compound & symmetry & system & functional & remark & formation energy [eV] \\
\hline
Hf4Zr2C3N3 & Pmm2 & neutral vacant Zr site (site 2 of 2), 24-atom cell, from the pure elements & r2SCAN+SOC & doubtful: it includes the strain energy of another functional's geometry & 4.50 \\
KVCl6 & F-43m & neutral K vacancy, 32-atom cell, from the pure elements & DFT (LDA) & doubtful: it includes the strain energy of another functional's geometry & 5.26 \\
PbSnSeTe & P2/m & neutral Pb-on-Sn antisite defect, 32-atom cell, from the pure elements & SCAN & doubtful: it includes the strain energy of another functional's geometry & -0.66 \\
Nb6RhAu & Pm-3 & neutral Au vacancy, 32-atom cell, from the pure elements & DFT-HSE06 & doubtful: it includes the strain energy of another functional's geometry & 3.84 \\
HfPdSn & P63mc & neutral Pd vacancy, 36-atom cell, from the pure elements & DFT-HSE06 & doubtful: it includes the strain energy of another functional's geometry & 2.38 \\
Zn2GeSi2O8 & P-1 & neutral vacant O site (site 2 of 4), 26-atom cell, from the pure elements & WC & doubtful: it includes the strain energy of another functional's geometry & 4.48 \\
Y2ZnAl & Amm2 & neutral Zn vacancy, 24-atom cell, from the pure elements & DFT-r2SCAN & - & 1.81 \\
TaMo3Se6Te2 & Cm & neutral Se vacancy (site 3 of 6), 24-atom cell, from the pure elements & r2SCAN+rVV10 & - & 2.98 \\
Pd9In2Sb & P4/mmm & neutral Pd vacancy (site 4 of 4), 24-atom cell, from the pure elements & DFT-r2SCAN & - & 0.96 \\
Ag3CuI4 & I-42m & neutral Ag vacancy (site 2 of 2), 32-atom cell, from the pure elements & DFT-HSE06 & doubtful: it includes the strain energy of another functional's geometry & 1.21 \\
Ga5Al3P2As6 & Pm & neutral vacant P site (next to 2 Al and 2 Ga), 32-atom cell, from the pure elements & DFT-HSE06 & doubtful: it includes the strain energy of another functional's geometry & 3.82 \\
NbSn2S6 & - & neutral vacant Sn site in a sheet, 36-atom cell, from the pure elements & DFT-PBEsol & - & 3.78 \\
TiAlV2C4 & P-1 & neutral vacant vanadium site, 32-atom cell, from the pure elements & r2SCAN+rVV10 & - & 7.22 \\
Pt5B2 & P-1 & neutral native Pt interstitial, 28-atom cell, B-rich & r2SCAN+SOC & doubtful: it includes the strain energy of another functional's geometry & 1.87 \\
In5P3AsSb & Cm & neutral vacant P site (site 3 of 3), 30-atom cell, from the pure elements & r2SCAN+D4 & doubtful: it includes the strain energy of another functional's geometry & 2.92 \\
Cs2PtHgBr6 & I4/mmm & neutral Br vacancy (next to 1 Hg), 30-atom cell, from the pure elements & DFT (LDA) & doubtful: it includes the strain energy of another functional's geometry & 2.56 \\